Calculated properties

Task: estimate the r²SCAN result for Rb2CdSnS4 [C2/c, no. 15].
Answer: ΔE_f -1.0 eV per atom